Calculated properties

Crystal; Symmetry; Functional; Total magnetic moment per atom [μ_B/atom]
FeCo4Zn2Sn; P4/mmm; DFT (LDA); 0.60